Computed values

| Formula | Symmetry | Case | Method | Remark | Result |
|---|---|---|---|---|---|
| tetragonal V<sub>4</sub>W<sub>3</sub>TaGe<sub>4</sub> | I4mm, #107 | - | MACE-MPA-0 (machine-learned potential) | - | average volume per atom 14 Å³ per atom |
| rhombohedral Al<sub>2</sub>GaScN<sub>4</sub> | R3m, #160 | +2.25% biaxial strain parallel to (0001), zero out-of-plane strain | PET-OMAD-S+D3(BJ) (machine-learned potential) | - | elastic strain energy 14.88 meV atom⁻¹; mean in-plane stress (negative in compression) 8.883 GPa |
| cubic HgMg<sub>2</sub>Ge | Fm-3m, #225 | - | PET-MAD-S 1.6 (machine-learned potential) | - | polycrystalline longitudinal sound velocity 3.284 km s⁻¹; v<sub>t</sub> (polycrystal) 1.232 km s⁻¹; θ<sub>D</sub>^el 154.4 K |
| monoclinic RbBr<sub>2</sub> | C2/m, #12 | - | r²SCAN | - | average volume per atom 41 Å³ per atom |
| trigonal Ga<sub>2</sub>Zn<sub>2</sub>LaSr | P-3m1, #164 | - | SevenNet-l3i5 (machine-learned potential) | - | E<sub>f</sub> -0.5 eV/atom |
| monoclinic In<sub>3</sub>AgSr<sub>2</sub> | Cm, #8 | - | r²SCAN | - | electron-phonon resistivity at 300 K 43 micro-ohm cm |
| tetragonal Mo<sub>4</sub>W<sub>5</sub> | I4/mmm, #139 | at 2.5 GPa | GGA-PBEsol | - | average volume per atom 15 Å³ per atom |
| orthorhombic SnSrSSe | Pmm2, #25 | - | B3LYP | - | calculated minimum direct band gap 1.286 eV |
| rhombohedral CoZrSi<sub>2</sub> | R-3m, #166 | - | HSE06 | - | calculated E<sub>g</sub> 0.0 eV |
| trigonal Ga<sub>2</sub>Hf<sub>4</sub>CN | P-3m1, #164 | keeping the Ti<sub>4</sub>Ga<sub>2</sub>CN lattice | optB88-vdW | - | near-Fermi-level density of states (DOS, window half-width ≈ 0.2 eV) 0.310 states/eV per atom |
| CdN6 | C2 | +2.4% uniaxial strain along [100], other dimensions held | r²SCAN | - | static relative permittivity 8 |
| rhombohedral Pb<sub>2</sub>TlKBr<sub>6</sub> | R3, #146 | - | SOGGA | doubtful | static relative permittivity 17 |